First-principles data

crystal & system & functional & remark & result \\
\hline
bare α-quartz SiO2(0001), closed by siloxane bridges & band of the antisymmetric deformation of CH3 bonded to N (mixed with the antisymmetric deformation of CH3 bonded to C; scissor of CH2 bonded to C and N; 8 modes per cell) at the reacting site after the step Hf(NEtMe)4 → Hf(NEtMe)3* + NEtMe*, 1.4 nm² cell & r²SCAN+rVV10 & such values missed their lab check in r2SCAN+rVV10; the product may have lower forms & intensity-weighted ⟨ν̃_harm⟩ 1496 1/cm; harmonic frequency with H replaced by D 1073 1/cm \\
Si(100)-(2×1)-H phase with all dimers doubly occupied as H–Si–Si–H & gain peak (mostly the Si-H stretch of SiH bonded to three Si) in the infrared difference spectrum (after less before, reacting groups only, field normal to the surface, 20 cm-1 line width) of the step Si-H* + Hf(NEtMe)4 → Si-Hf(NEtMe)3* + HNEtMe, 1.2 nm² surface cell & r²SCAN+rVV10 & the product may have lower forms & harm. freq. 2133 1/cm \\